DFT results

crystal & symmetry & system & functional & electronic density of states near the Fermi level (within about 0.2 eV) [states/eV per atom] \\
\hline
intermetallic Hf2Zn2Ga & Cmmm, #65 & (110) face, 12.0 Å thick film & DFT-HSE06 & 0.630 \\